Calculated properties

With r²SCAN on HSE06 geometries, we obtain for a defect pair of C at the N position and C at the N position in h-BN (at the measured lattice, charge -1, spin 1/2, about C2v symmetry, nucleus: N with 3 B at 1.43 to 1.46 Å, 2.54 Å from the atom with the most spin, mean of 2 alike) (remark: in a test radical the isotropic part was over 25% off the all-electron value) an isotropic ¹⁴N hyperfine coupling a of 0.99 MHz and an axial ¹⁴N hyperfine coupling b (A∥ = a + 2b) of 0.93 MHz.
With r²SCAN+rVV10, we obtain for the band of the rock of CH3 bonded to N (mixed with the antisymmetric deformation of CH3 bonded to N; the highest in wavenumber of 3 such; 3 modes per cell) at the reacting site after the step La-O-H* + Hf(NMe2)4 → La-O-Hf(NMe2)3* + HNMe2 (earlier: LaCp3 binds at O-H and loses Cp as CpH, then H2O replaces the grafted group's Cp with OH, releasing CpH (twice)) on low-cristobalite SiO2(101) (single-silanol coverage: 4.9 nm⁻²) (1.6 nm² cell) (remark: such values missed their lab check in r2SCAN+rVV10; other bonds also changed, which the equation doesn't show; the product may have lower forms) a harmonic wavenumber of the band's lowest mode of 1257 cm-1, a harmonic wavenumber of the band's highest mode of 1279 cm-1, a harmonic wavenumber (as seen by a field normal to the surface) of 1259 cm-1 and a harmonic wavenumber (as seen by a field parallel to the surface) of 1276 cm-1.
With HSE06 on r²SCAN geometries, we obtain for a Ga atom (bonded to 4 O at 1.84 to 1.89 Å) in amorphous In-Ga oxide (In:Ga = 1:1) (defect-free, quenched sample 7) (remark: such values missed their lab check; a learned potential made the glass) a quadrupole coupling C_Q of ⁷¹Ga of 15.9 MHz.
With rev-vdW-DF2//r²SCAN+rVV10, we obtain for the etch step *InF + F2(g) → *InF-F + F (on 1 As), where F is shared with In (F2 splitting its F-F bond; once the site has reacted with 1 F2) on clean InAs(110) (1.57 nm² cell) (remark: not checked against measurements; a barrierless path may exist; a higher saddle may lie on the way; a lower path may exist; the saddle covers only a later part of the step) an activation barrier (from the start of the path) of 0.20 eV and a transition-state energy (relative to the separated reactants) of -5.29 eV.
With HSE06 ΔSCF, we obtain for an O atom (bonded to 2 Si at 1.63 Å with an angle of 129°; 2.8 Å from the defect's centre; 2.1 Å into the amorphous SiO2 from the interface) at an O dangling bond (backed by one Si) with added OH (charge 0; 3.0 Å into the amorphous SiO2 from the interface) in a stack of SiO2 on Si(001) (remark: atoms' shifts narrowly missed their lab check; one small model of the interface) a core-level O 1s binding-energy shift (relative to the same atom without the defect) of -0.22 eV.
Calculations on a C atom (in C2H3O2, which has no bond to the surface; bonded to 2 O and C) of reacted acetic acid (split into C2H3O2 (with no bond to the surface) and H (on N)) on NH2-terminated GaN(0001) with NH3 replacing NH2 on one in four of the top Ga atoms (coverage 0.95 per nm²) with PBEsol ΔSCF on r²SCAN+rVV10 geometries (remark: its lab check passed, but had no case like this; the slab has an unscreened polarization field; the slab's own field lowers the top's lines by roughly 0.2 eV against the substrate's; other products may be lower) yield a core-level C 1s binding energy (from the vacuum level of the adsorbate-free surface, calibrated to one measured line) of 291.74 eV.
With HSE06-D3(BJ)//r²SCAN+rVV10, we obtain for the reaction WF6 → WF5* + F* (dissociative adsorption) on clean GaAs(110) (1.35 nm² cell) (remark: r2SCAN+rVV10 missed its lab check on barriers) an activation barrier (from the adsorbed state) of 0.52 eV, a transition-state energy (relative to the separated reactants) of -0.06 eV, a reverse barrier of 0.38 eV and an overall barrier (largest rise from any state to a later one) of 0.52 eV.
With DD-PBE0 on HSE06 geometries, we obtain for a defect pair of Al at the Hf position and Sc at the Hf position in ordered Hf0.5Zr0.5O2 (space group Pc, no. 7) (polar orthorhombic phase, Hf and Zr in alternate (001) planes, charge -1, spin 1/2, about C1 symmetry, nucleus: Zr with 7 O at 2.02 to 2.33 Å, 2.33 Å from the atom with the most spin) (remark: this charge is never the stable one; the isotropic part is numerically unsure by about 3 MHz; the isotropic part lacks core polarization) an isotropic ⁹¹Zr hyperfine coupling a of 4.05 MHz.